Calculations on a surface Hf atom (bonded to 4 F and 4 O; 2.2 Å below the adsorbate-free surface's top heavy atom) beside intact adsorbed SiH2(NHtBu)2 on fluorinated monoclinic HfO2(-111) with a surface F density of 18.3 × 10¹⁴ cm⁻² (adsorption density 0.76 nm⁻²) with PBEsol ΔSCF on r²SCAN+rVV10 geometries (remark: its lab check passed, but had no case like this; the surface is metastable, as it has a lower form; a bond of the surface opens; less sure, as electrons probably drifted into a level that the hole pulls down; less sure for a transition metal in a compound) yield a ΔBE(Hf 4f7/2) vs. the substrate peak of 0.98 eV.
Calculations on the sublimation 1/2 Zn2(C17H32N3)2(Et)2(s) → ZnC19H37N3(g) (C17H32N3 has SMILES CCN(CC)C(=NC1CCCCC1)[N-]C1CCCCC1) (molecular crystal, space group P-1) with r²SCAN-D4//rev-vdW-DF2 (remark: the same calculation in rev-vdW-DF2 missed its lab check on differences between like compounds) yield an electronic sublimation energy (no vibrational corrections) of 155.3 kJ mol⁻¹ and a molar sublimation enthalpy Δ_subH_m(298 K) of 152.0 kJ mol⁻¹.
With RPBE//rev-vdW-DF2, we obtain for the reaction TaCl* → Ta* + Cl* on Al-terminated Al3Ta(110) precovered with 17.2 Al per nm² (1.4 nm² cell) (remark: the surface itself rearranges; an adsorbed state may be short-lived; a lower path, on which other bonds change too, may exist; the top lies below the separated reactants or products) a transition-state energy relative to the separately adsorbed products of -0.03 eV.
Calculations on near-interfacial V_O in an amorphous La2O3/HfO2 bilayer, both layers amorphous (layer: amorphous HfO2, distance from interface 1: 3.2 Å, bonded atoms: 4 Hf) with HSE06 hybrid DFT (remark: one site in one model; the glass itself may hold the carrier; the defect moves or rebonds away from this site; not converged with the cell's size; a lower structure may be missing; this method missed its lab check; includes rebonding) yield a mass-weighted structural difference between the equilibrium geometries in charge states +2 and 0 of 15.7 amu^½ Å.
Calculations on the reaction GaCl3(g) → GaCl2* + Cl* (dissociative adsorption; GaCl2 goes to the Sb atom and Cl to the Ga atom) at two bonded surface atoms (bare Ga and bare Sb) on clean GaSb(110) (1.58 nm² cell) with HSE06-D3(BJ)//r²SCAN+rVV10 (remark: r2SCAN+rVV10 missed its lab check on barriers) yield a surface reaction barrier from the adsorbed reactant, E_act of 0.84 eV, an apparent activation energy (TS relative to the separated reactants) of -1.49 eV and an activation energy for the back reaction of 0.51 eV.
With HSE06 on r²SCAN geometries, we obtain for a Ga atom (bonded to 4 O; to 6 O without the defect; 2.65 Å from the defect) at interstitial H (charge -1; as a hydroxyl; nearest metals Ga at 2.5 Å, In at 2.6 Å, In at 2.6 Å, Ga at 2.6 Å and In at 3.1 Å) in non-crystalline In–Ga–Zn oxide with [In]:[Ga]:[Zn] = 3:1:1 (remark: such values missed their lab check; a learned potential made the glass; metals trap two of the electrons, and in HSE06 such forms are almost never as stable as charge +1) a ⁷¹Ga quadrupole coupling constant (C_Q) of -8.6 MHz.
Calculations on C on La's site in hexagonal La2O3 in P-3m1 (net spin 1 μB at charge +2 and 0 μB at charge +1) with HISS (remark: the same atoms are lower as another defect; the host also self-traps holes; such values missed their lab check) yield a vertical photoionization energy for hole emission from charge state +2 of 2.53 eV.
Calculations on a Re_Al center in aluminium antimonide (AlSb) with r²SCAN+rVV10 (remark: this charge state isn't settled) yield a QTAIM charge of the Re atom with the defect in the +1 charge state of 0.07 e.
Calculations on Ni(acac)2 adsorbed on Ni/Si-terminated NiSi(111) precovered with 3.9 I per nm² (1.54 nm² cell, acac: acetylacetonate) with RPBE//rev-vdW-DF2 (remark: the same calculation in rev-vdW-DF2 missed its lab check on clean surfaces; it binds differently on the clean surface) yield an adsorption energy difference from the bare surface (positive if weaker) of 1.67 eV.
Calculations on the gas-phase protolysis Ga(C2H5)(OH)2 + H2O → Ga(OH)3 + C2H6 with r²SCAN-D4//ωB97X-D3(BJ) yield an enthalpy change of the reaction at 298 K of -65.3 kJ mol⁻¹.
With r²SCAN ΔSCF, we obtain for the nearest metal to an H on metal at an O vacancy holding one H (charge -1; with two electrons trapped on metals) in amorphous oxide of Ga and Zn in the atomic ratio 1:1 (remark: not checked against measurements; a learned potential made the glass; some sites may ionize in a larger cell; some sites include a lasting rearrangement of the glass) a 1-standard-deviation spread of the Ga 2p XPS chemical shift over the 11 sites at which that atom is gallium of 0.31 eV.
Calculations on the O primary knock-on atom (PKA) in indium gallium zinc oxide (InGaZnO4) (Ga/Zn-ordered layered cell with b shortest and c longest, coordinated by 1 Ga and 3 In, 182-atom cell, 0 K, kick direction [-0.05 1 0.05], 39° off the closest bond direction, missing the O atom 3.3 Å downrange by 0.5 Å, one MD trajectory at 15.7 eV recoil energy) with r2SCAN meta-GGA (remark: not checked against measurements; may depend on the k-points and the cell's size) yield a stored energy of the relaxed damage of 6.08 eV.
With rev-vdW-DF2, we obtain for the reaction Ru(acac)2(CO)2* → Ru(CH3C(O)CHC(CH2)O)(acac)(CO)2* + H* on Ru(10-15) precovered with 8.9 H per nm² (1.69 nm² cell, acac: acetylacetonate) a stretched C-H bond length in the TS geometry (bond breaking) of 1.46 angstrom, a ν_imag of the transition state (magnitude, slab frozen) of 905 cm⁻¹, a Bader charge on the adsorbate in the transition state (net) of -1.28 e and a zero-point energy contribution to the forward activation barrier of -0.22 eV.
Calculations on wurtzite AlN co-doped with Mg (8.33% of cation sites) and Ti (8.33% of cation sites) (-1% biaxially strained (0001) film, disorder represented by a single Al40Mg4Ti4N48 SQS, concerted polarization flip through the flat-layered hexagonal structure) with DFT (PBEsol) (remark: not checked against measurements) yield a ferroelectric switching barrier of 357.2 meV per formula unit, a reaction energy of polarization switching, E_final − E_initial, without dopant rearrangement of 5.5 meV per formula unit and a Ps = ΔP/2 along the c axis of 133.1 μC/cm².
With r2SCAN meta-GGA, we obtain for hydrogen interstitial defect in a-In-Ti-O, In/Ti = 5/1 (total charge -1, r(H–In)₁ = 1.90 Å, r(H–In)₂ = 1.97 Å, r(H···O) = 2.42 Å to the nearest O) (remark: a learned potential made the glass; this method's wavenumbers just missed their lab check) a highest harmonic vibrational frequency of H of 1552 cm⁻¹ and a Bader charge of H of -0.51 e.
Calculations on an isolated slab of 7 cation layers cleaved from bulk α-Al2O3 (corundum, R-3c) along the (0001) plane (indexed on a 4.8 × 4.8 × 13.0 Å cell, 2×2 supercell, clean, 1 La substituting for Al per 78 Å² cell in the second cation layer) with r²SCAN+rVV10 (remark: not checked against measurements) yield a mean bond-vector displacement upon doping in cation plane 7 from the face nearest the dopants of 0.00 angstrom.
Calculations on O_P–Si_Ga in gallium monophosphide (GaP) (charge 0, Cs symmetry, local vibrational mode: the highest of 6, shared by the defect's Si and O) with RPBE at r²SCAN's lattice yield a harmonic frequency calculated in the 64-atom host supercell with one k-point of 834 cm⁻¹.
Calculations on Pt(MeCp)Me3 adsorbed on bare θ-TaN(0001), ending in Ta (molecular adsorption, coverage 1.12 nm⁻²) with r²SCAN+rVV10 (remark: this method missed its lab check; partly dissociated, with a bond stretched by over 18%; the surface is metastable, as it has a lower form; at best metastable, as a reacted form is lower in r2SCAN+rVV10) yield an adsorption energy, defined as E(adsorbate/surface) − E(surface) − E(free adsorbate) of -6.46 eV.
Calculations on the prereaction complex for gas-phase formation of Al(C2H5)2(CH3S) and C2H6 from Al(C2H5)3 and CH3SH by protonolysis (S = 0) with ωB97M-V//ωB97X-D3(BJ) (remark: not checked against measurements) yield a H(298 K) − ΣH(free reactants, 298 K) of -60.3 kJ mol⁻¹.
With r2SCAN meta-GGA, we obtain for trigermanium tetranitride (Ge3N4) in P63/m, #176 (isostructural with β-Si3N4, [10-10] tensile strain under uniaxial stress conditions) (remark: past the peak, where the crystal may have given way) a d(Ge–N) of the most stretched bond at tensile strain ε = 23.1% of 2.192 angstrom.
With r²SCAN+rVV10, we obtain for the band of the bend of CH bonded to two C and Ru (mixed with the C-C stretch of CH bonded to two C and Ru; the highest in wavenumber of 4 such; 2 modes per cell) at the reacting site before the step O-H* + O-Ru(C5H5)* → (O)2Ru* + CpH (earlier: RuCp2 binds at O-H and loses Cp as CpH) on a-SiO2 (4.1 OH/nm²) (1.5 nm² surface cell) (remark: not checked against measurements; one small patch, and a learned potential made the glass) an infrared intensity I⊥ (per cell, field perpendicular to the surface plane) of 1.1 km/mol.
With r²SCAN+rVV10, we obtain for a surface O atom (bonded to H and Zr, and to Zr of the adsorbate; 0.3 Å above the adsorbate-free surface's top heavy atom) beside intact adsorbed Zr(NEtMe)4 on hydroxylated monoclinic ZrO2(-111), with 4.5 bridging OH per nm² (coverage 0.75 per nm²) (remark: a bond of the surface opens) an oxygen–hydrogen bond length of 0.96 angstrom, an oxygen–zirconium bond length of 2.17 angstrom and a r(O_surf–Zr_ads) of 2.19 angstrom.
With r²SCAN+rVV10, we obtain for a short-circuited W(110)/Hf0.5Zr0.5O2(001)/W(110) capacitor with a polar Pca2_1 film (8 cation planes thick, ordered alloy, bcc W strained to fit the film, abrupt single-domain model, polarization counted from cubic fluorite, with Zr in place of all the outermost cations at its top interface, polarized away from the top interface, at the interface that the polarization points toward) (remark: not checked against measurements) a d_int (last cation plane of the film to first plane of the electrode) of 2.55 angstrom, an intralayer buckling of the electrode's 1st layer of 0.34 angstrom, a Q_Bader/A of the electrode's nearer half of -0.09 e/nm², a mean Bader charge q_Bader of the film's outermost O of -1.26 e and a height of the film's outermost O atom relative to its last cation plane of 0.90 angstrom.
With DD-PBE0 on HSE06 geometries, we obtain for Ca_Ga–V_O in monoclinic gallium sesquioxide (charge +3, spin 1, on the Ga site with 4 O at a mean 1.84 Å and the O site with 3 Ga at a mean 1.91 Å, about C1 symmetry, nucleus: Ga with 4 O at 1.82 to 1.86 Å, 3.38 Å from the atom with the most spin) (remark: the sign means little, as η is near 1) a nuclear quadrupole coupling constant (NQCC) of gallium-69 of 17.4 MHz.
With r2SCAN meta-GGA, we obtain for interstitial H in amorphous In-Si-Zn oxide (In:Si:Zn = 3:1:2) (charge +1, as a hydroxyl whose O is bonded to Zn at 2.05 Å, In at 2.21 Å, In at 2.65 Å, with the next O 1.72 Å from H) (remark: a learned potential made the glass; this method's wavenumbers just missed their lab check) a ν_O-H (harmonic) of 3274 cm⁻¹, a length of the O–H bond of 0.986 angstrom and a Bader charge of H of 0.60 e.
With r²SCAN+rVV10//rev-vdW-DF2, we obtain for the breakup of surface-bound IrCl(CO)3 into adsorbed IrCl(CO)2 and CO fragments on the (111) face of iridium already carrying 5.8 CH3 per square nanometer (supercell area of 1.03 nm²) (remark: the same calculation in rev-vdW-DF2 missed its lab check on clean surfaces' barriers; an adsorbed state may be short-lived; the saddle has no imaginary mode on a rigid slab; the layer rearranges into a higher form than its reference, and a lower one may exist) an Ea from the adsorbed reactant of 0.31 eV.
Calculations on the second transition state in the aqueous oxidation of the Si-Si bond of SiH3-SiH3 (a cluster model of silicon) by H2O2 (4 further explicit waters, etchant at 1 mol/L, multistep oxidation; at this point: Si-O forms, Si-Si breaks, O-O breaks and H transfer) with B3LYP-D4/C-PCM yield a Si-Si bond distance (bond to the leaving group) of 2.442 angstrom, a magnitude of the imaginary wavenumber of 533 cm⁻¹, an internuclear distance of the nascent Si–O bond of 2.569 angstrom and an angle of the bond being formed to the leaving-group bond of 42 degrees.
With PBEsol ΔSCF on r²SCAN+rVV10 geometries, we obtain for a Si atom (in Cl3Si; bonded to 3 Cl, and to O of the surface) of reacted SiCl4 (split into Cl3Si (on O) and Cl (with no bond to the surface)) on OH-terminated amorphous Ta2O5 (4.7 OH nm⁻²) (adsorption density 0.79 nm⁻²) (remark: its lab check passed, but had no case like this; one small patch, and a learned potential made the glass; the surface is metastable, as it has a lower form; other products may be lower) a BE(Si 2p3/2) relative to E_vac of the surface prior to adsorption (single-line experimental calibration) of 107.34 eV.
Calculations on Ge-H cleavage, GeH(SiH3)2-H cluster for SiGe, water assisted by H3PO4, aqueous (direct mechanism with no adduct intermediate, 3 additional explicit waters, etchant concentration 1 mol/L) with r²SCAN-D4/SMD//B3LYP-D4 (remark: this method missed its lab check; the change with temperature is unreliable; ωB97M-V's barriers for Ge and SiGe are far above those from measured etch rates) yield a decadic logarithm of the Eyring–Polanyi rate per bond in s⁻¹ at 80 °C with etchant at 1 mol dm⁻³ of -9.2 and a decadic logarithm of the Eyring–Polanyi rate per bond in s⁻¹ at 160 °C with etchant at 1 mol dm⁻³ of -6.9.
Calculations on Cu diffusion along the coincidence interface of Rh(111) with O-terminated α-quartz SiO2(0001) (periodic interface cell with 13:4 surface cells, 13.9° between the lattices, SiO2 strain -1.5% × -1.5%) with r2SCAN meta-GGA (remark: this method missed its lab check; an idealized interface) yield a segregation energy, E_seg, with respect to the most stable bulk site in Rh (negative for attraction) of -0.55 eV.
With DFT (PBEsol), we obtain for the band of the scissor of CH2 bonded to two C (one mode per cell) at the reacting site after the step Si-H* + Ru(EtCp)(dmpd) → Si-Ru(EtCp)* + Hdmpd (dmpd = 2,4-dimethylpentadienyl) on (2×1)-reconstructed Si(100) surface with each dimer atom capped by a single H (1.2 nm² surface cell) (remark: not checked against measurements; the product may have lower forms) an infrared intensity I⊥ (per cell, field perpendicular to the surface plane) of 2.3 km/mol.
With HSE06 on r²SCAN geometries, we obtain for W_Si at the Si core of the vacancy-type Frank partial dislocation in carborundum (SiC) in P63mc, #186 (4H polytype, b = 1/4[0001], u = ⟨11-20⟩, stacking-fault plane (0001), lowest-energy core model found, linear defect density 1 per 12.3 Å) (remark: not checked against measurements) a (+1/0) transition level above the bulk valence band maximum for the defect in bulk material of 1.69 eV and a (0/-1) transition level above the bulk valence band maximum for the defect in bulk material of 3.13 eV.